PBE0 predicts that rocksalt BrRb (space group Fm-3m) (remark: of the electrons alone, at long wavelengths) has a real part of the refractive index of 1.54 and a linear birefringence of 0.000. Measurements on it find a refractive index of 1.553 (single crystal, at 589 nm, 298 K). PBE+D3 predicts that zincblende BrCu (remark: of the electrons alone, at long wavelengths) has a real part of the refractive index of 2.49 and a linear birefringence of 0.000. In the lab, it shows a refractive index of 2.12 (printed as n_e).